DFT results

The reaction O-H* + MoOCl4 → O-MoCl4(OH)* on 4H-SiC(0001), with one OH on each top Si atom (0.98 nm² cell) was studied in optB88-vdW//r²SCAN+rVV10 (remark: r2SCAN+rVV10 missed its lab check on barriers; a lower path may exist; an electron probably moves on adsorption; on the hexagonally stacked one of this polytype's two terraces), where its activation energy from the adsorbed state equals 1.34 eV.

rutile TiO2 with 2 Al for Ti and 1 O vacancy in 16 formula units (lowest arrangement found, (001) film at -1% biaxial strain, space group Fmm2, the ideal rutile cell's axes a ≤ b) was studied in DFT-LDA (remark: not checked against measurements; the rutile cell can't hold a distortion that may lower it), where its lattice parameter along the a axis equals 4.491 Å, its cell parameter along the b axis equals 4.491 Å, its lattice constant c equals 2.932 Å, its unit-cell volume per formula unit (V/Z) equals 29.56 Å3 and its maximum angular distortion of the unit cell from 90° equals 1.1 °.

The (Si_Ga + N_O) complex in InGaZnO4 (P2/m, monoclinic) (Ga and Zn ordered in rows, charge +1, spin 1/2, on the O site with 2 Ga and 2 Zn at a mean 2.03 Å, about C1 symmetry, nucleus: Ga with 4 O at 1.86 to 2.15 Å and 1 N at 1.99 Å, 1.99 Å from the atom with the most spin) was studied in DD-PBE0 on HSE06 geometries (remark: the isotropic part lacks core polarization), where its Fermi contact term for ⁶⁹Ga equals -100 MHz and its dipolar hyperfine coupling T(⁶⁹Ga) (A∥ = A_iso + 2T) equals -1.58 MHz.

Within PBE0-D3(BJ)//ωB97X-D3(BJ), the gas-phase dissociative ionization e⁻ + Zr(NH2)(NMe2)2 → Zr(NH2)(NMe2) + NMe2⁺ + 2 e⁻ (remark: not checked against measurements; a ground state's spin is unsure; the ion is taken intact, though it has a lower isomer) is found to have a 0 K thermochemical limit for the reaction of 12.60 eV.

N_O in amorphous In-Ga oxide (In:Ga = 3:1) was studied in DD-PBE0 (remark: a learned potential made the glass; not checked against measurements, and a related check on crystals missed), where its SD over sites of the energy of incorporation from ½N2 into an existing oxygen vacancy (charge +2 before, -1 after, Fermi level at the conduction band edge) equals 0.69 eV.

wurtzite GaN with In on 50% of the cation sites (stress-free, one quasi-random Ga24In24N48 cell, single domain) was studied in DFT (r2SCAN) (remark: the same calculation in r2SCAN+rVV10 missed its lab check), where its d33 equals 5.1 pm/V, its d31 equals -2.5 pm/V, its d15 equals -5.0 pm/V and its film piezoelectric modulus d33,f under substrate clamping, along c equals 3.45 pm/V.

Within r²SCAN+rVV10, Cr adatom on a free-standing GaS monolayer containing a single top-layer S vacancy (binding site reached from above, in-plane periodic sheet, 63 atoms per cell excluding the adatom) is found to have a HOMO energy relative to the vacuum level on the atom's side of -5.21 eV and an E_LUMO vs. vacuum level on the side with the atom of -4.02 eV.

An F atom (in C5HF6O2, which has no bond to the surface; bonded to C; one of 6 alike) of reacted hexafluoroacetylacetone (enol) (split into C5HF6O2 (with no bond to the surface) and H (on N)) on AlN(0001) with 75% NH2 and 25% NH3 on the top-layer Al sites (surface coverage 1.00 nm⁻²) was studied in r²SCAN ΔSCF on r²SCAN+rVV10 geometries (remark: its lab check passed, but had no case like this; the slab has an unscreened polarization field; the slab's own field lowers the top's lines by roughly 0.55 eV against the substrate's; other products may be lower), where its F 1s core ionization energy (relative to the vacuum level of the surface with no adsorbate, calibrated using one experimental peak) equals 691.86 eV.

SiH2OC(CF3)(CHC(CF3)(O))(a) → SiHOC(CF3)(CHC(CF3)(O))(a) + H(a) on rhodium(111) was studied in harmonic transition-state theory on rev-vdW-DF2 (remark: this method missed its lab check on barriers; no saddle, as the path falls straight to the products; a reactant or product has no intact minimum; further bonds break past the saddle), where its base-10 logarithm of the per-site reverse rate constant in s⁻¹ at 300 °C and unit coverages equals 8.3.

Within r²SCAN with HSE06 band edges, Ge_Al in rhombohedral AlF3 (remark: a further charge may be stable; this method missed its lab check) is found to have a max. stable charge state q of 1 e and a q_min (lowest stable charge state) of -1 e.

Within ωB97M-V//ωB97X-D3(BJ), the gas-phase dissociation Mo(CO)4(NMe3)⁻ → Mo(CO)3(NMe3)⁻ + CO (remark: not checked against measurements) is found to have an energy of dissociation at 0 K of 1.88 eV.

Within LAK on r²SCAN geometries, a Zn atom (neighbours O at 1.91, 1.96, 1.99 and 2.17 Å; nearest metal Ga at 2.85 Å; 4.55 Å from the defect) at an O vacancy (charge +1; the missing O was bonded to 2 Ga and 1 Zn; nearest metals Ga at 1.8 Å, Zn at 2.5 Å, Ga at 2.7 Å, Zn at 3.6 Å and Ga at 3.7 Å) in amorphous gallium zinc oxide with an atomic Ga:Zn ratio of 1:1 (remark: not checked against measurements; a learned potential made the glass; the isotropic part lacks core polarization; this form is never the stable one in HSE06) is found to have an a_iso(⁶⁷Zn) of 11.8 MHz, a ⁶⁷Zn hyperfine principal value (smallest in magnitude) of 11.2 MHz, a principal ⁶⁷Zn hyperfine coupling constant of intermediate magnitude of 11.4 MHz and a principal ⁶⁷Zn hyperfine coupling constant of largest magnitude of 12.7 MHz.

Within DD-RSH-CAM, Zr_W in 2H-WSe2 is found to have a zero-phonon line energy E_ZPL for capture of an electron by the defect with charge -1 of 0.76 eV, a relaxation energy for electron capture in charge state -1 of 0.02 eV, an Eem (radiative e⁻ capture, initial charge -1) of 0.74 eV and a PL FWHM (300 K, electron capture, initial charge -1) of 0.08 eV.

Si-N cleavage by F⁻(aq) + NH4⁺(aq) in Si(NHSiH3)2(OH)-NHSiH3 (SiN cluster model) (3 extra explicit H2O, [preassociated etchant] = 1 M, associative mechanism) was studied in ωB97M-V/SMD//B3LYP-D4 (remark: this method missed its lab check), where its ΔG of the reactant complex vs. separated reactants (25 °C) equals 15.3 kJ mol⁻¹, its Gibbs free energy of the first transition state (Si-F bond formation) relative to the separated reactants at 25 °C equals 79.0 kJ mol⁻¹, its ΔG(INT) vs. separated reactants (adduct, 25 °C) equals 21.1 kJ mol⁻¹, its Gibbs free energy of TS2 (Si–N bond cleavage) relative to the separated reactants at 25 °C equals 23.7 kJ mol⁻¹ and its relative Gibbs energy of the post-reaction complex (25 °C, separated reactants as zero) equals 2.4 kJ mol⁻¹.

Within optB88-vdW//rev-vdW-DF2, splitting of chemisorbed CH2CNH into adsorbed CH2CN and a hydrogen adatom on Si-terminated NiSi2(111) (remark: the same calculation in rev-vdW-DF2 missed its lab check) is found to have an activation barrier relative to the adsorbed reactant of 1.52 eV and a transition-state energy referenced to the vapour-phase reactant of -0.47 eV.

Within r²SCAN with semicore states, an O atom (bonded to 1 In and 2 Ga at 1.82 to 2.05 Å) in non-crystalline In–Ga–Zn oxide with [In]:[Ga]:[Zn] = 2:2:1 (pristine, quenched model 3) (remark: such values missed their lab check; a learned potential made the glass) is found to have a C_Q(¹⁷O) of 5.21 MHz.